Calculated properties

With PBEsol (partly with r2SCAN force constants) + T-matrix and Boltzmann transport, we obtain for a fluorine substitutional on arsenic in As1 Ga1 (off-centre F configuration, q = +2, n_def = 1 × 10^20 cm^-3, phonon–electron scattering omitted) (remark: the same calculation in r2SCAN missed its lab check on dopants that give free carriers; the defect's scattering is probably a little low) a relative lowering of the 300 K lattice thermal conductivity of 58 % and an additional thermal resistivity at 300 K of 39 m K/kW. Calculations on a Zn atom (neighbours O at 1.98, 2.00 and 2.00 Å; H at 1.66 Å; nearest metal Zn at 2.66 Å; 1.66 Å from the defect) at an O vacancy holding two H (charge +2; as one H on metal and a hydroxyl; the missing O was bonded to 1 Ga and 3 Zn; nearest metals Zn at 1.8 Å, Zn at 1.9 Å, Zn at 2.7 Å, Ga at 3.1 Å and In at 3.4 Å) in non-crystalline InGaZnO4 with r2SCAN (remark: such values missed their lab check; a learned potential made the glass) yield a ⁶⁷Zn NMR quadrupolar coupling parameter C_Q of -12.5 MHz and a quadrupole asymmetry parameter η of 0.52. With r2SCAN-D4//ωB97X-D3(BJ), we obtain for the gas-phase dissociative ionization e⁻ + AlH(OMe) → Al(OMe)⁺ + H + 2 e⁻ (remark: not checked against measurements) a thermochemical onset at 0 K of 10.16 eV. With harmonic transition-state theory on RPBE//rev-vdW-DF2, we obtain for the reaction HI* + O* → OH* + I* on Al-terminated γ-TiAl(110) a log10 of the site-normalized forward rate constant in s⁻¹ at unit coverages, 200 °C of 10.5, a log10 of the site-normalized forward rate constant in s⁻¹ at unit coverages, 300 °C of 10.7 and a log10 of the site-normalized forward rate constant in s⁻¹ at unit coverages, 400 °C of 10.9. Calculations on GaN (wurtzite), B content 8.33% of cation sites ((0001) layer biaxially strained by -3%, one Ga44B4N48 quasirandom cell, no configurational averaging) with r2SCAN (remark: not checked against measurements) yield a piezoelectrically stiffened longitudinal sound velocity along the c axis of 8.48 km/s. With HSE06 on r2SCAN geometries, we obtain for an O atom (bonded to 3 In; 3.07 Å from the defect) (the higher in coupling of 2 such) at an O vacancy holding one H (charge +1; as H on metal; the missing O was bonded to 4 In; nearest metals In at 1.9 Å, In at 2.2 Å, In at 2.3 Å, In at 2.5 Å and In at 3.7 Å) in non-crystalline In2O3 (remark: such values missed their lab check; a learned potential made the glass) a ¹⁷O quadrupolar coupling constant C_Q of 5.82 MHz. With r2SCAN, we obtain for oxygen vacancy in amorphous indium–gallium–zinc oxide (In:Ga:Zn atomic ratio 10:1:1) (Δμ = 0 relative to ½O2, EF = CBM, sample 6 with 177 atoms) (remark: a learned potential made the glass; not checked against measurements; corrected for the glass's own relaxation) a formation energy of the most favorable site in the +2 charge state of 0.99 eV. With r2SCAN, we obtain for substitutional Pb solute on the Ru site at the (0001) deformation fault (I2) in Ru (P63/mmc) a QTAIM charge of Pb in the site adjacent to the fault plane of 0.30 e, a nearest-neighbour distance of Pb at the site closest to the fault plane of 2.779 angstrom, a Q_Bader(Pb), far from the fault of 0.33 e, a dNN(Pb) far from the fault of 2.743 angstrom and a relaxation volume Ω_rel in the bulk-like region distant from the fault of 8.3 Å³. With CCSD(T)//ωB97X-D3(BJ), we obtain for gaseous MoF4 (name: molybdenum tetrafluoride) (remark: not checked against measurements) a first adiabatic ionization energy of 9.53 eV, an EA_vert of 0.40 eV, an adiabatic EA of 2.54 eV and an anion vertical electron detachment energy (VEDE) of 3.84 eV. With r2SCAN-D4//ωB97X-D3(BJ), we obtain for the gas-phase dissociative electron attachment e⁻ + WF → W + F⁻ (remark: not checked against measurements; a ground state's spin is unsure) a thermochemical onset at 0 K of 2.14 eV. Calculations on Si2 on Al-terminated Al3Ta(110) with rev-vdW-DF2 yield an adsorbate net charge from Bader charge analysis of -2.00 e, a ΔΦ_ads at an area of 1.4 nm² per adsorbate of 0.37 eV and a highest harmonic vibrational frequency of the adsorbate of 363 cm⁻¹. Calculations on the removal of one surface atom as SCl2(g) on 2D MoS2 (one monolayer thick) after uptake of 2.9 Cl atoms per nm² (surface area of 1.40 nm² per cell) with rev-vdW-DF2//r2SCAN+rVV10 (remark: not checked against measurements; a rebuilt layer, which a real surface needn't reach; an upper bound; this coverage is unstable against its neighbours, or a lower structure was missed) yield an energy cost of removal at the easiest site found, with any ligands abstracted from the surface of 3.27 eV.